{"compound": "gaseous AgS", "system": "name: silver monosulfide", "method": "ωB97X-D3(BJ)", "d(Ag–S) [Å]": 2.294}